Simulation summary

Task: estimate the r2SCAN result for NbTi₅Zn₂ (I4/mmm).
Answer: absolute value of the nuclear quadrupole coupling constant of zinc 10.9 MHz and highest pure quadrupole resonance frequency of zinc 3.28 MHz

Q: What does r2SCAN give for FH₂RbSr (P4/mmm)?
A: The absolute value of the nuclear quadrupole coupling constant of strontium is 27.0 MHz, the highest pure quadrupole resonance frequency of strontium is 4.51 MHz, the principal EFG component Vzz at the H site is 0.38 ×10²¹ V/m², the EFG asymmetry parameter η at the H site is 0.00, the absolute value of the nuclear quadrupole coupling constant of hydrogen is 0.026 MHz and the highest pure quadrupole resonance frequency of hydrogen is 0.020 MHz.